Simulation summary

Q: What does HSE06 on r2SCAN geometries give for a Zn atom (bonded to 4 O and 1 H; to 4 O without the defect; 1.59 Å from the defect) at an O vacancy holding one H (charge +1; as H on metal; the missing O was bonded to 1 In, 1 Ga and 2 Zn; nearest metals Zn at 1.6 Å, In at 2.0 Å, Ga at 2.5 Å, Zn at 3.1 Å and Zn at 3.3 Å) in a-InGaZnO (In:Ga:Zn = 1:1:2) (remark: such values missed their lab check; a learned potential made the glass; includes a lasting rearrangement of the glass; the sign means little, as η is near 1)?
A: The ⁶⁷Zn quadrupolar coupling constant C_Q is 16.8 MHz.

Q: What does ωB97M-V//ωB97X-D3(BJ) give for gaseous Mg(thd) (name: (2,2,6,6-tetramethyl-3,5-heptanedionato)magnesium)?
A: The E(cation//cation) − E(cation//neutral) is -0.33 eV and the energy change on structural relaxation of the anion after vertical electron attachment is -0.16 eV.

Q: What does PBEsol on rescaled r2SCAN geometries give for a free-standing 1.02 nm diameter [110] nanowire of Cu (Fm-3m) (18 atoms per repeat, 300 K, current along the wire) (remark: not checked against measurements)?
A: The conductance in the ballistic limit is 11.4 G₀, the conductance per unit cross-section in the ballistic limit is 1.09 ×10¹⁵ S/m², the Sharvin conductance per unit area relative to the bulk value is 0.924 and the ratio of electrical conductivity to that of the bulk for a common constant relaxation time is 0.812.

Q: What does transition-state theory on optB88-vdW//r2SCAN+rVV10 give for the reaction O-H* + Ru(tmm)(CO)3 → O-Ru(CO)3(tmm·H)* (Ru(tmm)(CO)3 = tricarbonyl(trimethylenemethane)ruthenium) at a full inhibitor layer of aniline (bound by aniline → C6H6N* + H*; 1.4 per nm²) on dried a-SiO₂ with strained, exposed Si sites and 1.4 free OH/nm² (1.45 nm² supercell, gas pressure 10 Pa) (remark: not checked against measurements; a higher saddle may lie on the way; an unconfirmed saddle; one patch of a glass that a learned potential made; the slab has a lower form; with estimated vibrations)?
A: The Arrhenius activation energy referenced to the adsorbed state at 250 °C is 1.12 eV, the log10 of the rate constant from the adsorbed state in s⁻¹ at 250 °C is 1.7, the log10 of the reverse rate constant in s⁻¹ at 250 °C is 2.7 and the log10 of the site-normalized forward reaction rate in s⁻¹ at 250 °C, treating the reaction as irreversible is -4.5.

Q: What does ωB97X-D3(BJ) give for gaseous HfBr4 (name: hafnium tetrabromide)?
A: The central atom–ligand distance d(Hf–Br) is 2.455 Å, the smallest ∠(Br–Hf–Br) is 109 degrees and the θ_max(Br–Hf–Br) is 110 degrees.

Q: What does HSE06 give for a defect pair of the H interstitial and C on the N site in w-AlN (charge -1, spin 1/2, about Cs symmetry, nucleus: Al with 1 H at 1.80 Å, 3 N at 1.92 Å and 1 C at 1.96 Å, 1.8 Å from the atom with the most spin) (remark: this charge is never the stable one)?
A: The quadrupole coupling constant C_Q(²⁷Al) is -3.34 MHz, the asymmetry parameter of the electric-field-gradient (EFG) tensor is 0.31, the net spin within the atom's Voronoi cell is 0.021 electrons, the l = 0 projected spin population in the atom's PAW sphere is 0.001 electrons, the PAW-sphere p spin population of the atom is 0.003 electrons and the integrated d spin density inside the atomic PAW sphere is 0.012 electrons.

Task: estimate the spin-polarized r2SCAN+rVV10 on geometries relaxed without spin result for a ferroelectric Pca2_1 Hf₀.₅Zr₀.₅O₂(001) film sandwiched between Ta-terminated TaN(111) electrodes under short-circuit conditions (8 cation planes thick, ordered alloy, rock-salt TaN strained to fit the film, abrupt single-domain model, polarization counted from cubic fluorite, polarized from bottom to top, with one O vacancy in the outermost layer at the top interface, one per 79 Å², neutral cell) (remark: not checked against measurements; an electrode reconstructed).
Answer: uncorrected vacancy formation energy referenced to O₂ at 0 K 4.63 eV

Task: estimate the HSE06+D3(BJ)//r2SCAN+rVV10 result for a single W adatom on bare α-Al2O3(0001) (unreacted with the surface) (remark: the same calculation in r2SCAN+rVV10 missed its lab check).
Answer: E_b = E_slab + E_atom − E_slab+atom 2.20 eV

Q: What does CCSD(T)//ωB97X-D3(BJ) give for the gas-phase ion-pair formation e⁻ + TaO2Br → TaOBr⁺ + O⁻ + e⁻ (remark: not checked against measurements)?
A: The 0 K thermochemical threshold energy is 13.43 eV.

Task: estimate the rev-vdW-DF2 result for adsorbed NH₂ on the (111) surface of nickel (lateral cell area: 0.85 nm²) (remark: at best metastable in rev-vdW-DF2).
Answer: work function at a coverage of 14.2 per nm² 3.61 eV and mean Bader partial charge summed over each adsorbate, at 14.2 adsorbates per square nanometer -0.36 e

Task: estimate the rev-vdW-DF2//r2SCAN+rVV10 result for the etch step (*Ge)2(*SiH)GeH + HF(g) + HF(g) → (*Ge)2(*SiH)GeF + HF(g) + H2(g) (HF replacing H, with a second HF as the proton's relay) on Si0.5Ge0.5(100)-(2×1), with one H on each dimer atom (1.22 nm² cell) (remark: not checked against measurements; one random arrangement of the alloy).
Answer: E_coads of both molecules before reaction (negative if bound) -0.51 eV, reaction energy at infinite separation of both reactants and products -0.40 eV, reaction energy from the separated reactants to the adsorbed products, before desorption -0.88 eV and energy to desorb both gaseous products 0.48 eV

Task: estimate the RPBE ΔSCF on r2SCAN+rVV10 geometries result for a C atom (bonded to H and 2 C, and to Si of the surface) of intact adsorbed Pt(MeCp)Me3 on bare NiSi(010), in the setting Pnma, whose b is the shortest axis (coverage 0.89 per nm²) (remark: its lab check passed, but had no case like this; the thin slab distorts; the surface is metastable, as it has a lower form; partly dissociated, with a bond stretched by over 18%; at best metastable, as a reacted form is lower).
Answer: C 1s BE (vs. E_F, one-point calibration to experiment) 284.47 eV